DFT results

1. near-interface O dangling-bond defect (O bonded to two Al) with additional H in a-Al2O3/monolayer MoS2, in the amorphous Al2O3, 1.3 Å away from interface 1: r2SCAN+rVV10 (remark: one site in one model; the defect moves or rebonds away from this site; includes a wider rearrangement of the stack; its depth differs with its charge; a lower structure may be missing; not checked against measurements) binding energy (positive if bound) relative to interstitial H 6.5 Å into the amorphous Al2O3 (Fermi level at the VBM of monolayer MoS2) 0.58 eV